Computed values

TM predicts that orthorhombic CaAuAl2 in Cmcm, #63 (remark: doubtful: it includes the strain energy of another functional's geometry) has a ΔE_f of -0.49 eV per atom.

HSE12s predicts that a (010)-oriented surface of orthorhombic La3Ir3Ga2 in Cmcm, #63 (film thickness 11.8 Å) has a workfunction of 2.91 eV.

vdW-DF2 gives Fe substituting for Ni in Ni2PTe2 in P63/mmc (1 in 12) a density of electronic states g(E) within roughly 0.4 eV on either side of the Fermi level of 0.588 states/eV per atom.

r2SCAN gives a neutral Rh vacancy (site 1 of 3) in La2Rh4AgAs3 in P-4m2 (30-atom cell) an average outward relaxation of the first-neighbor shell around the defect of -0.079 angstrom and a maximum atomic displacement in the host lattice of 0.155 angstrom.

PBEsol predicts that a (110)-oriented surface of tetragonal Ir8Cu in I4/mmm, #139 (film thickness 17.2 Å) has an E_surf of 3.25 J/m2.

HSE06 predicts that low-pressure magnesium boron nitride has a calculated largest energy gap near the Fermi level of 2.508 eV and a calculated E_gap (HOMO-LUMO) of 2.508 eV.

AM05 gives cubic Hf2CuGa in Fm-3m, #225 a ΔE_f of -0.30 eV per atom.

PBEsol gives monoclinic Ga6PSb3As2 in C2, #5 a ΔE_f of -0.19 eV per atom.